Computed values

cubic Cu (space group #225), Ti_Cu-H_i pair, 1.96 Å pair in a 108-site cell, 4 host atoms common to both first shells, H–Cu coordination number 5 | r2SCAN | minimum H-Cu distance: 1.76 Å